First-principles data

Lu2ScAlO6 in R-3, R-3 order with 36% unlike pairs
functional: GGA-PBEsol
cell volume per atom: 11.7 Å³/atom